Calculated properties

vacuum-separated Hf₀.₅Zr₀.₅O₂ (110) slab containing 6 cation planes and constructed from the tetragonal structure (space group P42/nmc), indexed on a 3.6 × 3.6 × 5.2 Å cell, Hf and Zr in alternate planes, with 1 HCl taken up on each face per 26 Å² cell by one-shot HSE06 on r²SCAN+rVV10 orbitals and geometries (remark: this method missed its lab check; it may have no barrier to the lower form; sensitive to the arrangement of H; only metastable; the k-mesh can miss a band edge) -> ionisation energy (from the bulk band edge, mean of both faces) 8.48 eV
slab model of the orthorhombic Pca21 HfO₂ (110) surface (free-standing, 3 cation layers), polar axis c, bare by r²SCAN+rVV10 (remark: not checked against measurements; it may have no barrier to the lower form; only metastable; the k-mesh can miss a band edge) -> ionisation energy (mean of both faces) 5.12 eV, electron affinity (mean of both faces) 1.89 eV, calculated band gap (counting any surface states) 3.23 eV
slab model of the orthorhombic Pca21 ZrO₂ (001) surface (free-standing, 4 cation layers), polar axis c, with 1 × (F⁻ added on the positive face and O replaced by F on the negative face) per 27 Å² cell by HSE06 on r²SCAN+rVV10 geometries (remark: not checked against measurements; the k-mesh can miss a band edge) -> ionisation energy (polarization's positive face) 6.96 eV, ionisation energy (polarization's negative face) 8.11 eV, electron affinity (polarization's positive face) 2.29 eV, electron affinity (polarization's negative face) 3.44 eV, calculated band gap (counting any surface states) 4.67 eV